Calculated properties

Within LAK, ordered Si₀.₀₆₂₅Ge₀.₉₃₇₅ (P3m1, #156) is found to have a calculated largest gap near E_F of 0.620 eV and a calculated highest occupied to lowest unoccupied eigenvalue gap of 0.620 eV.